When a (11-20)-oriented surface of C2GeHf4P in P-6m2 (5.0 Å thick layer) is calculated with PET-OMat-S (machine-learned potential), the specific surface energy is 2.21 J/m2.

When the (100) surface of TiNbO4 in Pmma (5.8 Å film) is calculated with r2SCAN+D3(BJ) (remark: doubtful: it includes the strain energy of another functional's geometry), the specific surface energy is 0.33 J/m2.

We ran PBEsol on a (11-20)-oriented surface of InN2SbTi4 in P-6m2 (4.7 Å thick layer) and found that its specific surface energy is 1.71 J/m2.

When a (100)-oriented surface of Ag2Au6In in C2/m (8.7 Å thick layer) is calculated with HSE06 (remark: doubtful: it includes the strain energy of another functional's geometry), the specific surface energy is 0.94 J/m2.